Cd<sub>2</sub>Al<sub>3</sub>CrS<sub>8</sub> in R-3m, No. 166, neutral vacancy on the S sublattice (V<sub>S</sub>) (next to 3 Al and 1 Cd), 28-atom supercell / DFT (PBE) / total spin magnetic moment of the cell: 6 Bohr magnetons / largest local spin magnetic moment μ<sub>spin</sub>: 2.689 Bohr magnetons
alpha-GeSe in Pnma, sheet, 3 layers / DFT-LDA / cleaving energy: 0.5 J/m²